Computed values

Task: estimate the DD-PBE0 result for theta-Al2O3 [#12] (+0.8% uniaxial strain along [100]).
Answer: calculated direct band gap 8.260 eV
Measurements on unstrained Al2O3 (α (sapphire), R-3c) find a band gap of 8.8 eV.